Computed values

compound & symmetry & case & method & remark & result \\
\hline
Ge9C & R3m & - & PBEsol & - & electronic density of states near the Fermi level (within about 0.4 eV) 0.098 states/eV per atom \\
MnTe2 & No. 63 & Al_Mn center, 1-in-8 replacement & optB88-vdW & - & electronic density of states near the Fermi level (within about 0.4 eV) 0.399 states/eV per atom; electron spin polarization in an energy window around EF 7.61 %; net spin magnetization integrated over the cell 3.103 Bohr magnetons; maximum local spin moment 3.325 Bohr magnetons \\
Ta3Ru4Cu & Pmmm & - & PBEsol & - & electronic density of states near the Fermi level (within about 0.4 eV) 0.454 states/eV per atom \\
AgGaAl5 & No. 123 & Al_i (q = 0) center, supercell size: 28 atoms & HSE06 & - & electronic density of states near the Fermi level (within about 0.4 eV) 0.309 states/eV per atom \\
LaAgZn2 & No. 225 & V_La (q = 0) center, supercell size: 32 atoms & r2SCAN & - & electronic density of states near the Fermi level (within about 0.4 eV) 0.553 states/eV per atom \\
BaFeO3 & Pm-3m & Co substituting for Fe, 12.5% Co & BEEF-vdW & - & electronic density of states near the Fermi level (within about 0.4 eV) 0.289 states/eV per atom; net spin magnetization integrated over the cell 28.13 Bohr magnetons; maximum local spin moment 2.975 Bohr magnetons \\
TlPdF3 & Pm-3m & neutral F interstitial, 40-atom cell & HSEsol & - & electronic density of states near the Fermi level (within about 0.4 eV) 0.201 states/eV per atom \\
Sc2FeS4 & No. 141 & Li_i (q = 0) center, supercell size: 28 atoms & PBEsol & - & electronic density of states near the Fermi level (within about 0.4 eV) 0.373 states/eV per atom; electron spin polarization in an energy window around EF -94.67 %; net spin magnetization integrated over the cell 15 Bohr magnetons; maximum local spin moment 3.176 Bohr magnetons \\
Sc4CSe3 & Cmmm & V substituting for Sc (12-fold site), 1 in 16 & r2SCAN+D3(BJ)-ATM & - & electronic density of states near the Fermi level (within about 0.4 eV) 0.343 states/eV per atom; electron spin polarization in an energy window around EF -0.17 %; net spin magnetization integrated over the cell 1.901 Bohr magnetons; maximum local spin moment 1.952 Bohr magnetons \\
Ti3Pd3Ge2Si & No. 189 & - & HSE12s & doubtful: the average over energy may be far from the value at the Fermi level itself, and can even change the other way & electronic density of states near the Fermi level (within about 0.4 eV) 0.368 states/eV per atom \\
Ta6NbN7 & No. 38 & V_N (q = 0) center (site 4 of 4), supercell size: 28 atoms & HSE06 & - & electronic density of states near the Fermi level (within about 0.4 eV) 0.178 states/eV per atom \\
Sc8Rh4Co2NiPd & P2/m & - & LDA & - & electronic density of states near the Fermi level (within about 0.4 eV) 0.595 states/eV per atom \\